- CdHgSTe (space group R3m, #160), As_S defect, 1 in 7: rMS-RPBEl substitution energy E_sub 0.82 eV
- gallium aluminum phosphide GaAlP2 (space group C2/m, #12): HSE separation of the closest pair of atoms 2.202 Å
- Y-Rh-Zn compound YRh2Zn2 (space group P4/mbm, #127), (100) surface plane, 18.0 Å film: HSE calculated band gap E_g 0.00 eV
- silver cadmium indium selenide AgCdInSe3 (space group Cm, #8), Au_Cd defect, 1 in 6: r²SCAN lattice parameter along the a axis 14.32 Å, cell length b 4.225 Å, cell parameter along the c axis 6.203 Å, average bond length at the dopant site (4 nearest neighbors) 2.666 Å, relative change in mean atomic volume -0.723 %